First-principles data

DFT (r2SCAN) predicts that Pb3STe4Zn2 (R3m) (P = 1.5 GPa) has a ΔV/V_0 of -7.319 %.

DFT-PBEsol gives alpha-alane (AlH3) (P = 15 GPa) a ΔV/V_0 of -20.42 %.

DFT (r2SCAN) gives BaLaO6Ti2 (P4/mmm) (P = 20 GPa) a ΔV/V_0 of -8.403 %.

HSE06+D3 gives S2Se2Te2W3 (P3m1) (P = 1 GPa) a ΔV/V_0 of -2.508 %.

DFT (r2SCAN) gives Co3CuPt (R3m) (P = 7.5 GPa) a ΔV/V_0 of -3.348 %.

DFT-PBEsol gives PbPr2Sc2O7 (I4/mmm) (at 2 GPa) a ΔV/V_0 of -1.315 %.

DFT-PBEsol predicts that Sc2In2GaN5 (R3m) (at 10 GPa) has a ΔV/V_0 of -4.422 %.

DFT (r2SCAN) predicts that Hg4S3Te3Zn2 (P3m1) (P = 3 GPa) has a ΔV/V_0 of -5.093 %.

hybrid DFT (HSE06) gives BaCs2F2SrTe2 (P4mm) (P = 4.5 GPa) a ΔV/V_0 of -12.60 %.

hybrid DFT (HSE06) predicts that Al2BaGa2O7 (P63/m) (P = 3 GPa) has a ΔV/V_0 of -1.793 %.

HSE06+D3 gives COS (R3m) (P = 6 GPa) a ΔV/V_0 of -31.99 %.

DFT-PBEsol gives L10 FePt (P = 4 GPa) a ΔV/V_0 of -1.621 %.

DFT (r2SCAN) gives H4SrTi (R-3m) (P = 4 GPa) a ΔV/V_0 of -5.052 %.

DFT-PBEsol predicts that Gd2CuO4 (I4/mmm) (at 2 GPa) has a ΔV/V_0 of -1.280 %.

DFT-PBEsol gives AgIn3Sb3 (I4mm) (at 3 GPa) a ΔV/V_0 of -4.640 %.

r²SCAN+D3(BJ) predicts that HfZr3STe7 (P3m1) (at 4.5 GPa) has a ΔV/V_0 of -11.11 %.